First-principles data

crystal; space group; functional; volume-normalised absorption cross-section of a small spherical particle in water over 400–700 nm [μm²/μm³]; volume-normalised absorption cross-section of a small spherical particle in water over 700–1350 nm [μm²/μm³]
Ti2PtN; R-3m; r2SCAN; 15; 4.5